{"formula": "FeCo3", "sg": "P-6m2", "case": "(11-20) surface, 3.7 Å film", "xc": "DFT (PBEsol)", "work function φ [eV]": 4.4}
{"formula": "AuInSe2", "sg": "R3m", "case": "(11-20) surface, 4.3 Å film", "xc": "DFT (PBEsol)", "CBM depth below vacuum [eV]": 3.8}
{"formula": "CuInTe2", "sg": "I-42d", "case": "(110) surface, 6.6 Å film", "xc": "PET-OMat-S (machine-learned potential)", "surface energy per unit area [J/m²]": 0.3}
{"formula": "monoclinic AgInI4", "sg": "P2/m, monoclinic", "case": "2D form, 2L", "xc": "HSE06 hybrid DFT", "ionisation energy [eV]": 6.3}
{"formula": "cubic TiRh3", "sg": "Pm-3m, cubic", "case": "V_Ti^0 defect, supercell size: 32 atoms", "xc": "DFT (PBEsol)", "density of states N(E) averaged over approximately EF ± 0.4 eV [states/eV per atom]": 0.968}
{"formula": "GeSb2Se4", "case": "Bi_Sb defect (site 2 of 2) in a sheet, site fraction 1/8", "xc": "rev-vdW-DF2", "remark": "doubtful", "ionisation energy [eV]": 5.8}
{"formula": "magnesium metasilicate ilmenite", "case": "(11-20)-oriented surface, slab thickness = 7.2 Å", "xc": "DFT (PBE)", "ionisation energy [eV]": 6.6}
{"formula": "Ga2O3 (gallium oxide)", "case": "(100) surface slab, around 12 Å in thickness", "xc": "SCAN", "ionisation energy [eV]": 7.4}